First-principles data

formula & symmetry & method & remark & result \\
\hline
Pt₂Al₃ & P3̄m1 & RPBE on rescaled r2SCAN geometries & not checked against measurements & bulk ballistic conductance per area at 300 K (along [0001]) 0.323 ×10¹⁵ S/m² \\
OsAl & Pm3̄m & PBEsol on rescaled r2SCAN geometries & not checked against measurements & bulk ballistic conductance per area at 300 K (along [1-21]) 1.38 ×10¹⁵ S/m² \\
niobium disilicide & P6₂22 & r²SCAN & not checked against measurements & bulk ballistic conductance per area at 300 K (along [11-2-3]) 0.368 ×10¹⁵ S/m² \\